Calculated properties

r²SCAN gives an O atom (bonded to 2 In and 1 Ga; 3.06 Å from the defect) at an O vacancy holding one H (charge -1; as H on metal; the missing O was bonded to 3 In and 1 Ga; nearest metals In at 1.6 Å, In at 1.8 Å, In at 2.2 Å, Zn at 3.5 Å and Ga at 3.6 Å) in amorphous InGaZnO4 (remark: not checked against measurements; a learned potential made the glass; metals trap two of the electrons, and in HSE06 such forms are almost never as stable as charge +1; without the cell's charged background, about 0.2 eV higher per unit of positive charge; with the core hole its sign may differ) an initial-state O 1s binding-energy shift (relative to its element's mean in the defect-free film) of -0.27 eV and an initial-state O 1s binding-energy shift (relative to the same atom without the defect) of -0.11 eV.